Simulation summary

| crystal | system | method | length of the Si–N bond to the leaving group [Å] | unsigned wavenumber of the imaginary mode [cm^-1] | incipient Si–O bond length [Å] | bond angle between the attacking and departing groups [degrees] |
|---|---|---|---|---|---|---|
| first TS in the aqueous-phase, NH₃-promoted hydrolysis of the Si-N bond of silicon nitride modeled as the cluster Si(NH₂)₃-N(SiH₃)₂ | 3 further explicit waters, etchant at 1 mol/L, associative path; at this point: Si-O forms and H transfer | B3LYP-D4/C-PCM | 1.781 | 765 | 2.007 | 87 |